Simulation summary

- α-cristobalite SiO<sub>2</sub>(101) surface with 4.9 single silanol groups/nm², reaction O-AlEt2* + H2O2 → O-AlEt(OOH)* + C2H6 (co-reactant's ligand exchange; following O-H* + AlEt3 → O-AlEt2* + C2H6; the grafted Al is bonded to one O and one OH of the surface), lateral cell size 1.63 nm²: HSE06-D3(BJ)//r2SCAN+rVV10 calculated E<sub>gap</sub> (thin slab, incl. surface states, before reaction) 5.11 eV, ε<sub>HOMO</sub> of the starting slab relative to the vacuum level -6.53 eV, pre-reaction slab LUMO (vs. vacuum) -1.42 eV, calculated thin-slab band gap with surface states for the activated complex 5.97 eV, calculated thin-slab band gap including surface states after the reaction and removal of any gaseous product 5.74 eV, vacuum-aligned highest occupied eigenvalue of the slab in the final state without any gas-phase product -7.69 eV
- bare β-Si3N4(0001), etch step ClF3(g) → ClF (on 1 Si) + 2 F (each on 1 Si) (ClF3 breaking its Cl-F bond), 1.50 nm² cell: HSE06-D3(BJ)//r2SCAN+rVV10 (remark: its electronic state is in doubt; the surface is metastable, as it has a lower form) calculated band gap of the thin slab with adsorbed products, including surface states 0.67 eV
- Ge(111) with a single hydrogen atom chemisorbed on each first-layer germanium atom, etch step (*Ge)SiCl3 → *GeCl + SiCl2(g) (SiCl2 leaving), 1.25 nm² slab model: HSE06-D3(BJ)//r2SCAN+rVV10 (remark: its k-points omit Γ, so the gap may be too wide) calculated electronic gap of the starting thin slab model, counting surface states 1.82 eV, position of the slab's highest filled level prior to reaction, with the vacuum level set to zero -5.17 eV, E<sub>LUMO</sub> (slab, before reaction, vs. vacuum) -3.34 eV, calculated thin-slab band gap including surface states after the reaction step and removal of any gaseous product 1.82 eV, vacuum-aligned highest occupied level of the product slab, free of gaseous products -5.18 eV, E<sub>LUMO</sub> of the reacted slab (E<sub>vac</sub> = 0, any gas product removed) -3.36 eV
- (100) silicon with a 2×1 dimer reconstruction and every dimer atom singly H-terminated, etch step (*Si)2(*SiH)SiF + HF(g) → (*Si)(*SiH)SiF2 + *SiH (HF breaking the Si-Si back bond; doped with P; P in place of a subsurface Si, two bonds from the site), 1.18 nm² slab model: r2SCAN+rVV10 (remark: a state is metallic, and so sensitive to the k-mesh; for very heavy doping, and the dopant's effect is uncertain by about 0.1 eV; its k-points omit Γ, so the gap may be too wide) calculated band gap of the thin slab with adsorbed products, including surface states 0.00 eV